DFT results

## SnSi2O6 [C2, No. 5], -1.6% biaxial strain in the (001) plane
PBE results
longest O–neighbour distance in the first coordination sphere: 1.652 Å
relative change in the (001) interplanar spacing: 0.717 %